Calculated properties

With LDA, we obtain for a bismuth atom occupying a nickel lattice site in Cr3Si-type NiV$_3$ (site fraction 1/8) (remark: doubtful: it includes the strain energy of another functional's geometry) a substitution energy of 2.32 eV.
Calculations on Mn substituting for Hf in MgHfPd2 (Fm-3m) (1 in 8) with HSE06 yield a substitution energy of 0.28 eV.
Calculations on Bi substituting for Sn (2-fold site) in Sn2InSbSe5 (P21) (1 in 8) with LDA (remark: doubtful: it includes the strain energy of another functional's geometry) yield a substitution energy of 0.64 eV.
With r²SCAN+SOC, we obtain for an arsenic atom occupying a germanium lattice site in NiZrGe (#129) (site fraction 1/8) a substitution energy of -0.62 eV.
Calculations on a manganese atom occupying a tungsten lattice site (next to 6 Si, 2 Ti and 4 W) in V$_3$Ti$_3$W$_2$Si$_8$ (#25) (site fraction 1/4) with PET-OMat-S (machine-learned potential) yield a substitution energy of -0.45 eV.
Calculations on a lead atom occupying an indium lattice site in InCd$_3$ScO$_6$ (#160) (site fraction 1/4) with SevenNet-l3i5+D3(BJ) (machine-learned potential) yield a substitution energy of 1.55 eV.
Calculations on a barium atom occupying a strontium lattice site in SrNa$_2$O$_2$ (#164) (site fraction 1/6) with r²SCAN+D3(BJ) yield a substitution energy of 0.54 eV.
Calculations on an arsenic atom occupying an oxygen lattice site (next to 6 Sr) in ordered Ba$_{0.25}$Sr$_{0.75}$O (#221) (site fraction 1/16) with HSE06 (remark: doubtful: it includes the strain energy of another functional's geometry) yield a substitution energy of 6.16 eV.